Computed values

C interstitial near SiO2 on polar-face 4H-SiC, 1.0 Å into the amorphous SiO2 from interface 1, the Si face, (0001), of 4H-SiC against SiO2, bonded to 1 H + 1 O + 1 Si at charge +2, bonded to 1 O + 3 Si at charge -2
functional: TASK
remark: one site in one model; one charge is only metastable; includes a wider rearrangement of the stack; the same calculation in HSE06 missed its lab check
(-1/-2) charge transition level above the VBM of 4H-SiC: 3.12 eV